gas-phase dissociative electron attachment e⁻ + GeCl2(OMe2) → GeCl2⁻ + Me2O / ωB97M-V//ωB97X-D3(BJ) (remark: not checked against measurements) / thermochemical threshold energy at 0 K: -0.74 eV
cubic rocksalt (B1) AlN with 8.33% yttrium substitution on the cation sublattice, zero pressure, one Al44Y4N48 SQS / HSE06 on r²SCAN+rVV10 geometries (remark: the same calculation in r2SCAN+rVV10 missed its lab check) / energy relative to the wurtzite phase: 334.1 meV per formula unit
AlH3F* + TiF3* -> TiHF3* + AlH2F* on Al-terminated Al3Ti (110) / optB88-vdW//rev-vdW-DF2 (remark: the same calculation in rev-vdW-DF2 missed its lab check) / activation barrier from the separately adsorbed reactants: 0.31 eV
Zn,W-codoped polar orthorhombic ZrO2 (Pca2₁) with 3.12% Zn and 3.12% W on the cation sites, zero external stress, one Zr30ZnWO64 SQS supercell, one domain, index 1 for the long axis and 3 for the polar axis, pointing along P relative to fluorite / r²SCAN+rVV10 (remark: not checked against measurements) / elastic constant C11: 343 GPa / elastic constant C22: 371 GPa / elastic constant C33: 364 GPa / elastic constant C23: 121 GPa / elastic constant C13: 99 GPa / elastic constant C12: 131 GPa
organosilicate glass (SiCOH) with two methyl groups to three Si (modelled as Si27C18O45H54), reaction Si-CH3 + CH3OH → Si-OCH3 + CH4 of one molecule with one Si-CH3 bond, at one 1.83 Å bond picked as typical, with the attacked Si bonded to 3 O and 1 C, and the leaving C to 3 H and 1 Si at angles of 109°, 111° and 112° to the bond / rev-vdW-DF2 on r²SCAN+rVV10 geometries (remark: not checked against measurements; the glass is a bond-switching model) / energy of the molecule beside the bond before it reacts (relative to the free gas and the empty glass): -0.34 eV
a-TiO2 (4.1 OH/nm²), acetic acid adsorbed, cell footprint 1.46 nm² / transition-state theory on ωB97M-V//r²SCAN+rVV10 (remark: not checked against measurements; one patch of a glass that a learned potential made) / Arrhenius activation energy of molecular desorption (250 °C): 1.18 eV / log10 of the rate constant of molecular desorption in s⁻¹ (150 °C): 4.0 / log10 of the rate constant of molecular desorption in s⁻¹ (250 °C): 6.7 / log10 of the rate constant of molecular desorption in s⁻¹ (350 °C): 8.5 / log10 of the rate constant of molecular desorption in s⁻¹ (450 °C): 9.8
F interstitial in amorphous In-Ga-O (In:Ga = 3:1), fluoride site in the -1 state, F bound to 3 In (2.25, 2.36, 2.37 Å), E_F at the CB edge, vs. ½F2 / HSE06 (relaxed in HSE06) (remark: a learned potential made the glass; not checked against measurements; one site in one model) / formation energy (charge -1): -2.74 eV
non-crystalline In–Ga–Zn oxide with [In]:[Ga]:[Zn] = 1:3:6, O atom (bonded to 1 Ga and 2 Zn; to 1 Ga and 3 Zn without the defect; 2.97 Å from the defect) at interstitial H (charge +1; as a hydroxyl; nearest metals Zn at 2.5 Å, Zn at 2.7 Å, In at 2.7 Å, Zn at 2.7 Å and Ga at 2.8 Å) / DFT (r2SCAN) (remark: not checked against measurements; a learned potential made the glass; includes a lasting rearrangement of the glass; without the cell's charged background, about 0.2 eV higher per unit of positive charge; with the core hole its sign may differ) / initial-state O 1s binding-energy shift (relative to its element's mean in the defect-free film): -0.41 eV / initial-state O 1s binding-energy shift (relative to the same atom without the defect): -0.12 eV
NH3 adsorbed on Ru(0001) precovered with 1 ML H in fcc hollows, molecular adsorption, coverage 0.99 nm⁻² / rev-vdW-DF2 (remark: not checked against measurements) / adsorption energy (negative if bound): -0.33 eV
a-Al2O3 (7.2 OH/nm²), reaction O-H* + Mo(NtBu)2(NMe2)2 → O-Mo(NtBu)2(NMe2)* + HNMe2 (Mo(NtBu)2(NMe2)2 = bis(tert-butylimido)bis(dimethylamido)molybdenum) at a full inhibitor layer of acetylacetone (enol) (bound by Hacac + OH* → C5H7O2* + H2O; 3.6 per nm²), cell footprint 1.11 nm² / optB88-vdW//r²SCAN+rVV10 (remark: not checked against measurements; a surface atom is drawn up, over an unknown barrier; an unconfirmed saddle; one patch of a glass that a learned potential made; the slab has a lower form) / transition-state energy (relative to the separated reactants): 0.37 eV / shift of the transition-state energy by the inhibitor (inhibited less uninhibited surface, each at its best site): 1.65 eV
O-deficient antipolar orthorhombic (Pbca) Hf0.25Zr0.75O2 with 1.56% of the O sites vacant, uncompensated, zero pressure, one Zr24Hf8O63 SQS / DFT (r2SCAN) (remark: not checked against measurements) / shortest edge of the pseudocubic cell: 5.037 Å / middle edge of the pseudocubic cell: 5.080 Å / longest edge of the pseudocubic cell: 5.259 Å
bare Mo(110) surface, Mo(C6H6)2 adsorbed on a full inhibitor layer of acetylacetone (enol) (bound by Hacac → C5H7O2* + ½ H2; 3.3 per nm²), cell footprint 1.54 nm² / optB88-vdW//r²SCAN+rVV10 (remark: not checked against measurements; a structure isn't fully relaxed) / molecular adsorption energy (negative if bound): -0.67 eV
wurtzite-type AlN with gadolinium substituted on 33.3% of the cation sites, (0001) thin film under -2% biaxial strain, one quasirandom Al32Gd16N48 supercell / DFT (LDA) (remark: not checked against measurements) / lattice constant a: 3.260 Å / lattice constant c: 5.288 Å
Al(N(CH3)2)3* + RuCl2(CO)3* → Al(N(CH3)2)3Cl* + RuCl(CO)3* on the Al-terminated RuAl(100) surface / RPBE//rev-vdW-DF2 (remark: this method puts whole depositions too far uphill) / reaction energy (each species adsorbed separately): -0.32 eV
the gas-phase dissociative ionization e⁻ + NbF4Cl → NbF3Cl + F⁺ + 2 e⁻ / PBE0-D3(BJ)//ωB97X-D3(BJ) (remark: not checked against measurements) / thermochemical threshold energy at 0 K: 22.42 eV
gaseous VCl3(NCO), name: trichloro(isocyanato)vanadium / binary-encounter-Bethe (BEB) theory on Hartree-Fock orbitals with an ωB97M-V threshold (remark: not checked against measurements; Hartree-Fock's electronic state may differ from DFT's) / peak total electron-impact ionization cross section: 15.1 Å² / electron energy at the peak of the ionization cross section: 82 eV
Rh(EtCp)(CO)2 adsorbed on Rh(111) / detailed balance with unit sticking on RPBE//rev-vdW-DF2 (remark: the same calculation in rev-vdW-DF2 missed its lab check on binding energies) / log10 of the desorption rate constant in s⁻¹ (200 °C): 4.8 / log10 of the desorption rate constant in s⁻¹ (300 °C): 7.2 / log10 of the desorption rate constant in s⁻¹ (400 °C): 8.9
gas-phase reaction ZnH(OiPr) → ZnH + OiPr / a collision-limit estimate on PBE0-D3(BJ) (remark: not checked against measurements) / log10 of an upper bound on the high-pressure rate constant in s⁻¹ (200 °C): -20.8 / log10 of an upper bound on the high-pressure rate constant in s⁻¹ (300 °C): -14.0 / log10 of an upper bound on the high-pressure rate constant in s⁻¹ (400 °C): -9.3
indium gallium zinc oxide (P2/m, monoclinic), platinum-on-gallium substitution, cations ordered, energetically most favourable configuration at each charge / hybrid DFT (HSE06) (remark: not checked against measurements) / transition level above valence band (+1/0): 1.35 eV / pressure coefficient of the transition level's height above the valence band (+1/0): -8 meV/GPa / pressure coefficient of the transition level's depth below the conduction band (+1/0): 31 meV/GPa
isolated system of one neutral scandium atom and one neutral lanthanum atom, putative electronic ground state / scalar-relativistic r²SCAN / energy of the next electron configuration found above the lowest (0.3 Å apart): 0.67 eV / energy of the next electron configuration found above the lowest (0.45 Å apart): 0.66 eV / energy of the next electron configuration found above the lowest (0.5 Å apart): 0.14 eV / energy of the next electron configuration found above the lowest (0.6 Å apart): 0.25 eV / energy of the next electron configuration found above the lowest (1 Å apart): 0.23 eV / energy of the next electron configuration found above the lowest (1.2 Å apart): 0.19 eV
polar Pca2₁ phase of Hf0.25Zr0.75O2 with 3.12 cat.% Ce, zero pressure, one Zr24Hf7CeO64 SQS / r²SCAN+rVV10 / effective coordination number of Ce: 6.7 / mean bond length of Ce: 2.259 Å / effective coordination number of Zr: 6.8 / mean bond length of Zr: 2.147 Å / effective coordination number of Hf: 6.8 / mean bond length of Hf: 2.135 Å
La3Sn7 (Cmmm, orthorhombic), relaxed using the r2SCAN functional, a the shortest axis and b the longest / hybrid DFT (HSE06) / product ρλ of resistivity and mean free path (constant mean free path, along a): 20.1 ×10⁻¹⁶ Ω m² / product ρλ of resistivity and mean free path (constant mean free path, along b): 31.4 ×10⁻¹⁶ Ω m² / product ρλ of resistivity and mean free path (constant mean free path, along c): 24.1 ×10⁻¹⁶ Ω m² / product ρλ of resistivity and mean free path (constant mean free path, from the conductivity's mean over directions): 24.4 ×10⁻¹⁶ Ω m²
H-terminated Si(110) except at the reaction site, reaction SiH4(g) → SiH3* + H* (dissociative adsorption; SiH3 goes to the Ge atom and H to the Si atom) at two bonded surface atoms (bare Si and bare Ge), cell cross-section 1.25 nm² parallel to the surface / HSE06-D3(BJ)//r²SCAN+rVV10 with a ωB97M-V cluster correction (remark: r2SCAN+rVV10 missed its lab check on barriers) / activation barrier (from the adsorbed state): 0.59 eV / transition-state energy (relative to the separated reactants): 0.18 eV / reverse barrier: 2.30 eV / overall barrier (largest rise from any state to a later one): 0.59 eV
dissociation of adsorbed SiClI into SiI* and Cl* on Si-terminated TaSi2(10-12) / rev-vdW-DF2 / Cl-Si distance in the transition state (breaking bond): 2.75 Å / magnitude of the transition state's imaginary frequency (rigid slab): 146 cm-1 / net Bader charge on the adsorbate in the transition state: -0.59 e / zero-point correction to the forward barrier: -0.01 eV